α-NbO2 in I41/a, interstitial H
functional: DD-RSH-CAM
remark: this charge state isn't settled
nearest-neighbour distance d<sub>NN</sub> of H (neighbour: O), charge +1: 0.96 Å